WC predicts that Pt₃Ti₂NiAl₉ (R3, #146) (remark: doubtful: it includes the strain energy of another functional's geometry) has an energy of mixing from PtNiAl3 and PtTiAl3 in the P3m1 structure of 54.35 meV/atom.